compound  space group  system  functional  result
Cd2Zn2Se2STe  Pmm2, orthorhombic  -  PET-MAD-S 1.6 (machine-learned potential)  mean atomic volume 26.2 A^3/atom
Fe2KAs2 (101)  I4/mmm, tetragonal  7.2 Å film  r2SCAN  N(E) within ~0.2 eV of EF 0.647 states/eV per atom; spin polarisation near the Fermi level 13.27 %; maximum site-projected spin moment 2.590 μB
half-Heusler BiNiMg (110)  F-43m, cubic  11.1 Å film  PBE  N(E) within ~0.2 eV of EF 0.487 states/eV per atom
NiPd3Ge2Si2  Pm  -  r2SCAN  N(E) within ~0.4 eV of EF 0.274 states/eV per atom